First-principles data

We ran PBEsol on Si: silicon with 1 B and 1 Sn added, and 3 Si removed, in charge state −1, structure 5f7128 and found that its energy relative to the starting structure is -1.03 eV.